Calculated properties

- InAl3O6 (Cm): DFT-LDA (remark: doubtful: it includes the strain energy of another functional's geometry) enthalpy of formation -2.96 eV/atom
- Cu2MgHfS4 (P-3m1): r2SCAN meta-GGA (remark: doubtful: it includes the strain energy of another functional's geometry) enthalpy of formation -0.92 eV/atom
- ScBi2TiO6 (R3): DFT (PBE) enthalpy of formation -2.18 eV/atom
- Sr2TiBiO6 (P4/mmm): SevenNet-0 (machine-learned potential) enthalpy of formation -2.40 eV/atom
- ZrOHCl (Pmm2): DFT (PBE) enthalpy of formation -1.28 eV/atom
- Cd2InAl3O8 (Cm): MACE-MPA-0 (machine-learned potential) enthalpy of formation -2.23 eV/atom
- ZnBi2TiO6 (R3): DFT (PBEsol) enthalpy of formation -1.90 eV/atom
- Ba2OsAlSe6 (Fm-3m): DFT-LDA (remark: doubtful: it includes the strain energy of another functional's geometry) enthalpy of formation -0.80 eV/atom
- RbLaBi (I4/mmm): MACE-MPA-0 (machine-learned potential) enthalpy of formation -0.56 eV/atom
- AuGaSeTe (P-3m1): PBE+D3(BJ) enthalpy of formation -0.12 eV/atom
- RuCoSi4 (R-3m): DFT (PBEsol) enthalpy of formation -0.43 eV/atom
- Nb6PbGe (P-6m2): optB86b-vdW (remark: doubtful: it includes the strain energy of another functional's geometry) enthalpy of formation 0.04 eV/atom
- CdGeAs2 (Aem2): r2SCAN meta-GGA (remark: doubtful: it includes the strain energy of another functional's geometry) enthalpy of formation -0.12 eV/atom; vs experiment: CdGeAs2 (I-42d): formation enthalpy -64.8 kJ/mol
- SnMoS2Se2 (Cm): DFT-LDA (remark: doubtful: it includes the strain energy of another functional's geometry) enthalpy of formation -0.41 eV/atom
- SnGeO2 (Cm): DFT-LDA (remark: doubtful: it includes the strain energy of another functional's geometry) enthalpy of formation -1.33 eV/atom
- AgMo3 (Pm-3m): r²SCAN+rVV10 enthalpy of formation 0.44 eV/atom
- Co3Pt2Ni2 (I4/mmm): PET-OMat-S (machine-learned potential) enthalpy of formation -0.03 eV/atom
- HfZrNbSe6 (P3m1): PET-OMat-S (machine-learned potential) (remark: doubtful: it includes the strain energy of another functional's geometry) enthalpy of formation -1.12 eV/atom
- Ta2O5 (Pmm2): MACE-MPA-0+D3(BJ) (machine-learned potential) (remark: doubtful) enthalpy of formation -3.00 eV/atom; vs experiment: Ta2O5 (β): formation enthalpy -489 kcal/mol (powder, 298.15 K, combustion bomb calorimetry)
- Ga2O2Se (I4/mmm): DFT-LDA enthalpy of formation -1.18 eV/atom
- GdNi10Si2 (Immm): PBE+U enthalpy of formation -0.38 eV/atom
- Be15Zr6Co8 (Fm-3m): DFT (PBE) enthalpy of formation -0.32 eV/atom
- MgSb2 (P21/m): DFT (PBEsol) enthalpy of formation -0.10 eV/atom
- ZrSeTe (P3m1): rVV10 (remark: doubtful: it includes the strain energy of another functional's geometry) enthalpy of formation -1.05 eV/atom
- rock salt VN (Fm-3m): WC (remark: doubtful: it includes the strain energy of another functional's geometry) enthalpy of formation -1.10 eV/atom; vs experiment: formation enthalpy -217.2 kJ/mol (298 K)
- Sn2C3 (R3m): SCAN (remark: doubtful: it includes the strain energy of another functional's geometry) enthalpy of formation 1.36 eV/atom
- BaGe (P6_3/mmc), starting from the NiAs-type structure: DFT (PBE) enthalpy of formation -0.08 eV/atom
- K2TaNbS6 (Fm-3m): DFT (PBEsol) (remark: doubtful: it includes the strain energy of another functional's geometry) enthalpy of formation -1.02 eV/atom
- SnGe3Te4 (Pm): SevenNet-l3i5 (machine-learned potential) enthalpy of formation -0.14 eV/atom
- Ta2Te3Se, two-dimensional structure: PET-OMAD-S (machine-learned potential) enthalpy of formation -0.42 eV/atom
- WPt3 (I4/mmm): vdW-DF-cx (remark: doubtful: it includes the strain energy of another functional's geometry) enthalpy of formation -0.26 eV/atom
- SnSSe (P3m1): SevenNet-l3i5 (machine-learned potential) (remark: doubtful: it includes the strain energy of another functional's geometry) enthalpy of formation -0.32 eV/atom